Computed values

formula  symmetry  functional  density of states within about 0.4 eV of the Fermi level [states/eV per atom]
MoOSe  P213, #198  PBE  0.856